Crystal	Symmetry	Method	Computed energy band gap [eV]
AlIn₃O₄Cl₄	Fmm2, orthorhombic	DD-RSH-CAM	6.1